First-principles data

HSE06-D3(BJ)//r²SCAN+rVV10 predicts that the etch step (*Si)3SiF + NF3(g) → (*Si)2SiF2 + *Si(NF2) (NF3 breaking the Si-Si back bond) on Si(111) terminated with one F per outermost Si atom (simulation cell with a 1.15 nm² cross-section parallel to the surface) (remark: r2SCAN+rVV10 missed its lab check on barriers; a lower path may exist; a structure isn't fully relaxed; its electronic state is in doubt; the path was followed in a higher electronic state; the saddle covers only part of the step) has an ETS − E_intermediate for the reverse step of 1.64 eV.

ωB97M-V/SMD//B3LYP-D4 gives the aqueous-phase reaction AlCl2(H2O)-NHAl(OH)2(H2O) + H2O2 breaking the Al-N bond but not the O-O bond of H2O2 (cluster model of AlN) (plus 3 explicit H2O, etchant conc. 1 M, route beginning with attachment of the incoming group to the metal) (remark: this method missed its lab check; includes the metal's uptake of water; the metal may hold too few waters; forms with a further bridge, which can be much lower, were left out) an electronic energy of the entrance-channel complex relative to the separated-reactant asymptote of -97.9 kJ/mol, an Eel(TS1) − Eel(separated reactants) for Al–O bond formation with H transfer of -57.4 kJ/mol, an electronic energy of the intermediate (bond intact, new non-water ligand on the metal) relative to separated reactants of -82.4 kJ/mol, a second-step (Al–N bond scission) transition-state electronic energy relative to the reactants at infinite separation of -21.6 kJ/mol and a ΔEel(separated reactants → product complex) of -125.1 kJ/mol.

r2SCAN meta-GGA predicts that a Zn atom (bonded to 4 O; to 5 O without the defect; 2.52 Å from the defect) at an O vacancy (charge 0; the missing O was bonded to 2 Ga and 2 Zn; nearest metals Ga at 1.6 Å, Ga at 1.8 Å, Zn at 2.5 Å, Zn at 2.6 Å and Zn at 2.8 Å) in amorphous Ga-Zn-O with Ga:Zn = 2:1 (remark: such values missed their lab check; a learned potential made the glass; the sign means little, as η is near 1) has a ⁶⁷Zn NMR quadrupolar coupling parameter C_Q of 26.9 MHz and a η (EFG) of 0.99.

ωB97M-V/SMD//B3LYP-D4 predicts that the aqueous SnF3-OSn(OH)3 + HF reaction (Sn–O cleavage, SnO2 cluster model) (plus 3 explicit H2O, etchant conc. 1 M, route beginning with attachment of the incoming group to the metal) (remark: this method missed its lab check; includes the metal's uptake of water; the metal may hold too few waters; forms with a further bridge, which can be much lower, were left out) has a relative Gibbs energy of the pre-reactive complex (25 °C, separated reactants as zero) of -139.6 kJ/mol, a G_rel of the Sn–F bond-forming, H-transfer transition state TS1 (25 °C, zero at separated reactants) of -104.0 kJ/mol, a ΔG of the intermediate vs. separated reactants (bond intact, new ligand other than H2O on the metal, 25 °C) of -181.8 kJ/mol, a ΔG of TS2 vs. separated reactants (Sn–O cleavage, 25 °C) of -112.5 kJ/mol and a free energy of the product complex with respect to the isolated reactants at 25 °C of -148.3 kJ/mol.